{"formula": "trigonal Cr2Zn", "sg": "P-3m1, No. 164", "case": "(11-20) slab", "xc": "DFT-r2SCAN", "surface energy [J/m2]": 1.60}
{"formula": "monoclinic B8O3S6", "sg": "C2, No. 5", "case": "(201) slab", "xc": "r²SCAN+rVV10", "remark": "may be polar", "surface energy [J/m2]": 0.60}
{"formula": "low clinoenstatite magnesium metasilicate", "case": "(110) slab", "xc": "r²SCAN+rVV10", "surface energy [J/m2]": 1.28}
{"formula": "monoclinic Mg2(CH2O2N)(BO3)", "sg": "C2, No. 5", "case": "(100) slab", "xc": "r²SCAN+rVV10", "surface energy [J/m2]": 0.56}
{"formula": "cubic Fe11Co2Pd3", "sg": "Pm-3m, No. 221", "case": "(310) slab", "xc": "DFT-r2SCAN", "surface energy [J/m2]": 2.36}
{"formula": "orthorhombic Pd6CuCd5", "sg": "Immm, No. 71", "case": "(123) slab", "xc": "DFT-r2SCAN", "surface energy [J/m2]": 1.14}
{"formula": "trigonal BiPa2S6", "sg": "P-3, No. 147", "case": "(2-1-11) slab", "xc": "r²SCAN+rVV10", "surface energy [J/m2]": 0.72}
{"formula": "orthorhombic MnCo2B", "sg": "Amm2, No. 38", "case": "(011) slab", "xc": "DFT-r2SCAN", "surface energy [J/m2]": 2.04}
{"formula": "hexagonal gallium iron oxide", "sg": "P63/mmc, No. 194", "case": "(11-20) slab", "xc": "r²SCAN+U", "surface energy [J/m2]": 1.12}
{"formula": "Mn2Co4GeSi", "sg": "P4/mmm", "case": "(113) surface", "xc": "DFT-r2SCAN", "surface energy [J/m2]": 2.35}
{"formula": "chalcopyrite ZnGeSb2", "case": "(001) slab", "xc": "r²SCAN+D4", "remark": "may be polar", "surface energy [J/m2]": 0.74}
{"formula": "InTaF6", "sg": "R-3", "case": "(01-12) surface", "xc": "DFT-r2SCAN", "surface energy [J/m2]": 0.09}